crystal & space group & system & method & remark & result \\
\hline
monoclinic HfO2 & P21/c & S on O's site next to interstitial Cu, charge +2, spin 1/2, on the O site with 3 Hf at a mean 2.08 Å, about C1 symmetry, nucleus: O with 1 Cu at 1.93 Å and 3 Hf at 2.12 to 2.26 Å, 1.93 Å from the atom with the most spin & PBEsol on HSE06 geometries & - & isotropic part of the ¹⁷O hyperfine tensor -31.7 MHz; ¹⁷O anisotropic HFCC A_aniso (A∥ = A_iso + 2A_aniso) -15.3 MHz; eQV_zz/h at the ¹⁷O nucleus -3.85 MHz; spin-up minus spin-down electron count in the atom's Voronoi cell 0.092 electrons \\
the gas-phase protolysis Ti(N(CH3)2)2Cl2 + HI → Ti(N(CH3)2)2ClI + HCl & - & - & r²SCAN-D4//ωB97X-D3(BJ) & the same calculation in ωB97M-V missed its lab check on transition metals' reaction enthalpies & enthalpy of reaction at 298 K 9.6 kJ mol⁻¹ \\
Sc at the Cu(111)/bcc Ta(110) coincidence interface & - & solute coverage 1 atom per 0.78 nm², 14:10 coincidence cell, 10.2° rotation, Ta strained 3.1% and -2.7% & RPBE & not checked against measurements; an idealized interface, with no sites tried inside the Ta & segregation energy at the preferred site with respect to the substitutional position in bulk Cu (negative = exothermic) -0.34 eV \\
the gas-phase protolysis Rh(CH3O)2F4 + CH3OH → Rh(CH3O)3F3 + HF & - & - & ωB97X-D3(BJ) & - & entropy of reaction at 298 K and 1 bar -41.8 J/(mol K); zero-point energy correction to the reaction enthalpy -7.2 kJ mol⁻¹ \\
reaction SiH3Cl* → SiH2Cl* + H* on Si-terminated Mo3Si(110) precovered with 3.7 PF3 per nm² & - & in-plane cell area 1.35 nm² & RPBE//rev-vdW-DF2 & the layer rearranges into a higher form than its reference, and a lower one may exist & transition-state energy relative to the separately adsorbed products 0.38 eV; transition-state energy referenced to the vapour-phase reactant 0.47 eV; transition-state energy relative to that on the clean surface, both referenced to the gas phase 1.20 eV \\
bare siloxane-terminated α-quartz SiO2(0001) & - & reaction H2 → H* + H* (dissociative adsorption), in-plane supercell area of 1.44 nm² & rev-vdW-DF2//r²SCAN+rVV10 & not checked against measurements & E(pre-reaction complex) − E(surface) − E(gas-phase reactant) -0.05 eV; reaction energy referenced to the separated reactants, for the most favourable site found 0.29 eV \\
gaseous MnCp(CO)(SMe2) & - & name: carbonyl(cyclopentadienyl)(dimethyl sulfide)manganese & G0W0@ωB97X-D3(BJ)//ωB97X-D3(BJ) & not checked against measurements & negative of the energy of occupied level 7 relative to vacuum, counted from the highest, degenerate levels grouped 8.8 eV; negative of the energy of occupied level 8 relative to vacuum, counted from the highest, degenerate levels grouped 9.5 eV; negative of the energy of occupied level 9 relative to vacuum, counted from the highest, degenerate levels grouped 9.9 eV; negative of the energy of occupied level 10 relative to vacuum, counted from the highest, degenerate levels grouped 10.0 eV; negative of the energy of occupied level 11 relative to vacuum, counted from the highest, degenerate levels grouped 12.3 eV; negative of the energy of occupied level 12 relative to vacuum, counted from the highest, degenerate levels grouped 12.4 eV \\
bare AlN(10-10) surface & - & ordered monolayer of the thiol C6HF5S (R-SH → RS* + H*, R = pentafluorophenyl, H* on a surface anion), packing density 3.24 molecules/nm², 2 per supercell & BEEF-vdW on rev-vdW-DF2 geometries & this kind of calculation missed its lab check; such changes were mostly too negative & ΔΦ (vacuum level shift, no band bending) 0.71 eV \\